Computed values

C3CdKN3O3 [#62] by r²SCAN => Pugh ratio (K/G) 4.12, longitudinal sound velocity 3.66 km s⁻¹, S-wave velocity V_S 1.57 km s⁻¹, Debye-averaged speed of sound 1.77 km s⁻¹, θ_D 212 K, amorphous limit of the lattice thermal conductivity 0.61 W/(m K)
SrCa8As6 [R-3] by r2SCAN+rVV10 => Pugh ratio (K/G) 1.90, longitudinal sound velocity 4.60 km s⁻¹, S-wave velocity V_S 2.56 km s⁻¹, Debye-averaged speed of sound 2.85 km s⁻¹, θ_D 277 K, amorphous limit of the lattice thermal conductivity 0.58 W/(m K)
BiLaSi [#63] by r2SCAN+rVV10 (remark: metallic, and in good metals electrons carry most of the heat) => Pugh ratio (K/G) 2.35, longitudinal sound velocity 2.95 km s⁻¹, S-wave velocity V_S 1.54 km s⁻¹, Debye-averaged speed of sound 1.72 km s⁻¹, θ_D 169 K, amorphous limit of the lattice thermal conductivity 0.37 W/(m K)
PdSb3 [#204] by r2SCAN+rVV10 (remark: metallic, and in good metals electrons carry most of the heat) => Pugh ratio (K/G) 2.65, longitudinal sound velocity 4.03 km s⁻¹, S-wave velocity V_S 2.02 km s⁻¹, Debye-averaged speed of sound 2.27 km s⁻¹, θ_D 226 K, amorphous limit of the lattice thermal conductivity 0.51 W/(m K)
VC10N2H8F3 [#23] by r2SCAN+rVV10 => Pugh ratio (K/G) 2.18, longitudinal sound velocity 5.83 km s⁻¹, S-wave velocity V_S 3.11 km s⁻¹, Debye-averaged speed of sound 3.48 km s⁻¹, θ_D 486 K, amorphous limit of the lattice thermal conductivity 1.5 W/(m K)
NiSe6Ta2 [#12] by r2SCAN+rVV10 (remark: metallic, and in good metals electrons carry most of the heat) => Pugh ratio (K/G) 2.09, longitudinal sound velocity 3.00 km s⁻¹, S-wave velocity V_S 1.62 km s⁻¹, Debye-averaged speed of sound 1.81 km s⁻¹, θ_D 193 K, amorphous limit of the lattice thermal conductivity 0.44 W/(m K)
Mn2Te6Ti [#12] by r2SCAN+rVV10 (remark: metallic, and in good metals electrons carry most of the heat) => Pugh ratio (K/G) 2.24, longitudinal sound velocity 2.72 km s⁻¹, S-wave velocity V_S 1.44 km s⁻¹, Debye-averaged speed of sound 1.61 km s⁻¹, θ_D 159 K, amorphous limit of the lattice thermal conductivity 0.34 W/(m K)
B2NbO6Sr [#2] by r²SCAN => Pugh ratio (K/G) 2.76, longitudinal sound velocity 6.31 km s⁻¹, S-wave velocity V_S 3.12 km s⁻¹, Debye-averaged speed of sound 3.50 km s⁻¹, θ_D 455 K, amorphous limit of the lattice thermal conductivity 1.3 W/(m K)